Simulation summary

compound & space group & system & theory & remark & result \\
\hline
bare Mo(110) & - & ordered monolayer of the sulfonic acid C10H5F17O3S (R-SO3H → RSO3* + ½ H2, R = 1H,1H,2H,2H-perfluorodecyl), 2.86 molecules per nm², 1 per cell & r²SCAN+rVV10 on rev-vdW-DF2 geometries & not checked against measurements & per-molecule reaction energy ΔE$_r$ (from the uncoated surface and gaseous reactant, ΔE$_r$ < 0 favorable) -3.45 eV; bare-substrate work function 4.76 eV \\
solid C24H43O5Sb (SMILES CC[O][Sb]12([O]C(C(C)(C)C)=CC(C(C)(C)C)=[O+]1)[O]C(C(C)(C)C)=C[C-](C(C)(C)C)[O]2) & - & molecular crystal in C2/c with Z = 4 in the primitive cell, ordered approximant of a disordered structure & rev-vdW-DF2 & - & mean bond length ⟨d(Sb–O)⟩ 2.195 Å; minimum intermolecular Sb–H distance 3.13 Å; minimum intermolecular Sb–C distance 3.74 Å; shortest intermolecular H···H distance 2.11 Å \\
bixbyite In$_2$O$_3$(111) fluorinated to 3.4 bridge-bonded F atoms nm⁻² & - & surface O atom (bonded to H and 3 In; 0.9 Å below the adsorbate-free surface's top heavy atom) beside reacted hexafluoroacetylacetone (enol) (split into C5HF6O2 (on In) and H (on O)), adsorbate coverage of 0.56 per nm² & r²SCAN ΔSCF on r²SCAN+rVV10 geometries & its lab check passed, but had no case like this; other products may be lower & O 1s binding energy (referenced to the vacuum level of the adsorbate-free surface, calibrated to one measured line) 537.84 eV; E$_B$(O 1s) − E$_B$(substrate O 1s) 2.45 eV; O 1s initial-state shift vs. the substrate line 1.48 eV; O 1s XPS shift due to final-state effects, measured from the substrate's own peak 0.97 eV \\
Nb in place of one W atom 5.1 Å below the Si-terminated tetragonal WSi2(112) surface & - & - & RPBE on rescaled rev-vdW-DF2 geometries & the same calculation in rev-vdW-DF2 missed its lab check on pure metals & Nb_W defect formation energy with chemical potentials from solid Nb and solid W -0.32 eV \\
reaction 4.362 W(s) + N2O(g) → 0.02128 W17O47(s) + 2 W2N(s) & - & - & r²SCAN+rVV10//rev-vdW-DF2 & not checked against measurements & reaction energy (electronic) -5.13 eV; ΔG$_{rxn}$ (200 °C, each gas at 1 bar) -4.29 eV; ΔG$_{rxn}$ (300 °C, each gas at 1 bar) -4.10 eV; ΔG$_{rxn}$ (400 °C, each gas at 1 bar) -3.92 eV \\
Cu diffusion along the Σ5 (310)[001] symmetric tilt grain boundary in fcc Rh & - & - & r²SCAN & this method missed its lab check & E$_m$ of the Cu–vacancy complex on Rh sites, ∥ [001] 0.92 eV; E$_m$ of the Cu–vacancy complex on Rh sites, ∥ [1-30] 0.95 eV \\
rutile TiO$_2$ & - & Os on the Ti site, total magnetization (μB): 2 for q = +2, 3 for q = +1 & HISS & depends on the cell's size; such values missed their lab check & energy released on relaxing charge state +2 from the equilibrium geometry of charge state +1 to its own 0.91 eV; Huang–Rhys factor on the q = +2 potential energy surface, starting from the q = +1 structure 17; effective phonon energy at charge +2, +2/+1 configuration coordinate 45 meV; energy released on relaxing charge state +1 from the equilibrium geometry of charge state +2 to its own 1.00 eV; Huang–Rhys factor on the q = +1 potential energy surface, starting from the q = +2 structure 19; effective phonon energy at charge +1, +2/+1 configuration coordinate 45 meV \\
molybdenite (MoS$_2$) & P6$_3$/mmc & La on the Mo site & DD-RSH-CAM & not converged with the cell's size; less sure for a partly filled d or f shell; a charge may not be stable; this method missed its lab check & trap depth E$_c$ − E$_t$ (-2/-3) 0.00 eV \\
aqueous-phase Zn–O bond scission by HF in the Zn(OH)(H$_2$O)$_2$–OIn(OH)$_2$(H$_2$O) cluster model of In-, Ga-, Zn- or Sn-based oxides (IGZO, ITO, etc.) & - & pathway with the entering group first bound to the metal, at 1 M etchant with 3 more explicit waters & ωB97M-V/SMD//B3LYP-D4 & this method missed its lab check; the metal has fewer neighbors than in many solids, so may react far more easily than its film; the metal may hold too few waters; ωB97M-V's barriers on metals are below measured ones; forms with a further bridge, which can be much lower, were left out & gas-phase electronic term ΔE‡_gas of the Gibbs energy of activation at 25 °C 64.1 kJ/mol; ΔΔG‡_solv (continuum model, 25 °C) -25.4 kJ/mol; zero-point component ΔE$_{ZPE}$ of the Gibbs activation energy at 25 °C -3.3 kJ/mol; thermal correction to ΔH‡ at 25 °C (ZPE not included) -0.2 kJ/mol; entropy term (-TΔS) of the free energy barrier at 25 °C 1.1 kJ/mol \\
initially bare Ir(100), after adsorbing 10.2 S per nm² & - & reaction 1/2 S2(g) → S(surface), 1.18 nm² cell & RPBE//r²SCAN+rVV10 & r2SCAN+rVV10 missed its lab check & ΔE$_r$ averaged over coverage from 0 to this value -1.85 eV; mean differential reaction energy over the coverage step from 6.8 per nm² to this coverage 0.02 eV \\
bare β-Si3N4(0001) & - & reaction SiH2(NEt2)2 → SiH2(NEt2)* + NEt2* (dissociative adsorption), 1.50 nm² cell & r²SCAN+rVV10 & other bonds change too & ZPE correction to the reaction energy, separated reactants to product 0.09 eV \\
hexagonal La$_2$O$_3$ & P-3m1 & complex of Ge on the La site and an O vacancy defect, -1 charge state, on the oxygen site with 4 lanthanum neighbors between 2.37 and 2.45 Å & r²SCAN & - & net Bader charge of one lanthanum atom located 3.4 Å from the centre of the defect 2.08 e; Bader charge on a single O atom at 3.4 Å from the defect centre, the lower of 2 distinct values there -1.45 e; net Bader charge of one oxygen atom located 3.4 Å from the center of the defect, for the higher-valued of 2 kinds of site there -1.39 e; average net Bader charge of 2 oxygen atoms at a distance of 3.5 Å from the defect centre -1.35 e; net Bader charge of one oxygen atom located 3.6 Å from the centre of the defect -1.39 e; net Bader charge of one lanthanum atom located 3.9 Å from the centre of the defect 2.08 e \\
amorphous InGaO_x (In/Ga = 1/1) & - & O atom (bonded to 1 In and 3 Ga; 3.84 Å from the defect) at an O vacancy (charge +2; the missing O was bonded to 4 In; nearest metals In at 2.1 Å, In at 2.2 Å, In at 2.2 Å, In at 2.2 Å and Ga at 3.4 Å) & LAK on r²SCAN geometries & such values missed their lab check; a learned potential made the glass & ¹⁷O quadrupole coupling C_Q (eQV_zz/h) -2.33 MHz \\
amorphous mixed oxide of indium, gallium and zinc in the atomic proportions 1:2:1 & - & O atom (bonded to 2 Ga and 1 Zn; 3.25 Å from the defect) at an O vacancy holding one H (charge +1; as H on metal; the missing O was bonded to 2 Ga and 1 Zn; nearest metals Ga at 1.6 Å, Zn at 2.6 Å, Ga at 2.7 Å, Ga at 2.9 Å and Ga at 3.1 Å) & r²SCAN & not checked against measurements; a learned potential made the glass; without the cell's charged background, about 0.2 eV higher per unit of positive charge; with the core hole its sign may differ & initial-state ΔBE(O 1s) vs. the O mean in the defect-free film -0.01 eV; defect-induced initial-state shift in the O 1s binding energy of the same atom 0.10 eV \\
uncovered (110) face of tantalum & - & Cl atom (bonded to 3 Ta of the surface; one of 4 alike) of reacted MoCl5 (split into Mo (on Ta) and 5 × Cl (on Ta)), adsorbate coverage of 0.81 per nm² & RPBE ΔSCF on r²SCAN+rVV10 geometries & not checked against measurements; other products may be lower & Cl 2p3/2 binding energy shift relative to Cl bonded to H in gas-phase HCl (work function of the adsorbate-free surface added) -3.12 eV \\
C & P6$_3$/mmc & cleavage along the (11-20) plane, graphite-type, cleavage between atomic planes with spacing d = 1.23 Å & optB88-vdW on rescaled r²SCAN+rVV10 geometries & not checked against measurements; may depend on the slab's thickness; the clean faces are a reconstruction, which may need heat to form & relaxed work of separation W$_{sep}$ in the 1×1 surface cell (both surfaces combined) 6.67 J/m² \\
gaseous GeFBr3 & - & name: tribromofluorogermane & G0W0@ωB97X-D3(BJ)//ωB97X-D3(BJ) & - & binding energy of occupied level 7, counted from the highest, with levels of like energy grouped 15.7 eV; binding energy of occupied level 8, counted from the highest, with levels of like energy grouped 18.8 eV \\
W substituting for Al at the Σ9 (221)[1-10] symmetric tilt grain boundary in CsCl-type RuAl & - & substituting on the most open Al site, one solute atom per 0.80 nm² & r²SCAN & not checked against measurements & solute segregation energy, referenced to a substitutional site in bulk RuAl (negative values favour segregation) 0.61 eV \\
the transition state of the gas-phase protolysis SiH3N(CH3)2 + (CH3)2NNH2 → SiH3NHN(CH3)2 + HN(CH3)2 & - & singlet path & ωB97X-D3(BJ) & - & d(Si–N) of the breaking bond 1.89 Å; Mayer bond order of the breaking Si–N bond 0.75; d(H–N) of the breaking bond 1.35 Å; Mayer bond order of the breaking H–N bond 0.43; d(Si–N) of the forming bond 2.05 Å; Mayer bond order of the forming Si-N bond 0.59 \\
Si(100)-(2×1), with one OH and one H on each dimer, and every OH on the same side of the row & - & N atom (in C6H19AlN3; bonded to H, 2 C and Al) of reacted Al(NMe2)3 (turned into C6H19AlN3 (with H from the slab, on O)), coverage 0.85 per nm² & HSE06 ΔSCF on r²SCAN+rVV10 geometries & its lab check passed, but had no case like this; the surface is metastable, as it has a lower form; other products may be lower & N 1s binding energy (referenced to the vacuum level of the adsorbate-free surface, calibrated to one measured line) 405.88 eV \\
amorphous InGaZnO$_4$ surface with OH at an areal density of 6.9 nm⁻² & - & surface Ga atom (bonded to 4 O, and to Cl of the adsorbate; 2.3 Å below the adsorbate-free surface's top heavy atom) beside the adsorbed product of the step O-H* + O-ZrCl3* → (O)2ZrCl2* + HCl (earlier: ZrCl4 binds at O-H and loses Cl as HCl), adsorbate coverage of 0.86 per nm² & r²SCAN on r²SCAN+rVV10 geometries & one small patch, and a learned potential made the glass; the surface is metastable, as it has a lower form; the product may have lower forms & Bader effective charge of gallium in the ground state 1.91 e; final-state Bader charge of Ga, including the core-hole charge 2.27 e \\
a-Ga$_2$O$_3$ & - & O atom (bonded to 3 Ga; 3.86 Å from the defect) at interstitial H (charge +1; as a hydroxyl; nearest metals Ga at 2.4 Å, Ga at 2.7 Å, Ga at 3.1 Å, Ga at 3.3 Å and Ga at 3.3 Å) & HSE06 on r²SCAN geometries & such values missed their lab check; a learned potential made the glass & ¹⁷O quadrupole coupling C_Q (eQV_zz/h) 6.03 MHz \\
Mn substituting for Si at the coincidence interface of Si-terminated NiSi2(111) with O-terminated α-quartz SiO2(0001) & - & one solute atom per 0.88 nm², matched at 7:4 surface cells, rotated by 19.1°, SiO2 strained by 2.4% and 2.4% & RPBE & not checked against measurements; an idealized interface, with no sites tried inside the SiO2; the partner has distorted & minimum segregation energy over all sites, relative to a substitutional site in bulk NiSi$_2$ (negative if bound) 0.23 eV \\
near-interface interstitial H atom in the HfO$_2$-on-GaN(0001) stack & - & in a-HfO$_2$, 1.3 Å from interface 1 with the Ga face (0001) of GaN, relaxed with 1 O bond(s) at charge +1 and 2 Hf bond(s) at charge -1 & r²SCAN & one site in one model; includes a wider rearrangement of the stack; the H stays a proton, with its electrons on the stack's own atoms; not converged with the cell's size; the same calculation in HSE06 missed its lab check & U_eff = E(q+1) + E(q−1) − 2E(q) at q = 0 -2.20 eV \\